## (101)-oriented α-cristobalite SiO$_{2}$ with a single-silanol surface concentration of 4.9 × 10¹⁴ cm⁻², C atom (in C12H31AlN3; bonded to 2 H, N and C; C-N 1.45 Å, C-C 1.53 Å; one of 4 alike) of reacted Al(NEt2)3 (turned into C12H31AlN3 (with H from the slab, on O)), adsorption density 0.61 nm⁻²
HSE06 ΔSCF on r²SCAN+rVV10 geometries results
remark: its lab check passed, but had no case like this; other products may be lower
C 1s core ionization energy (relative to the vacuum level of the surface with no adsorbate, calibrated using one experimental peak): 290.94 eV